DFT results

* Mg3CaSi4O12 (space group C2, no. 5): NEVPT2 Ni(II) ³T2 crystal-field band energy 1.015 eV, d–d excitation energy to the ³T_1(F) state of nickel(II) 1.73 eV, Ni(II) ³T1(P) d–d band energy 3.33 eV
* double perovskite lanthanum zinc titanate: NEVPT2 Ni(II) ³T2 crystal-field band energy 1.069 eV, d–d excitation energy to the ³T_1(F) state of nickel(II) 1.81 eV, Ni(II) ³T1(P) d–d band energy 3.39 eV
* TiMg6O8 (space group Fm-3m, no. 225): NEVPT2 Ni(II) ³T2 crystal-field band energy 1.077 eV, d–d excitation energy to the ³T_1(F) state of nickel(II) 1.83 eV, Ni(II) ³T1(P) d–d band energy 3.40 eV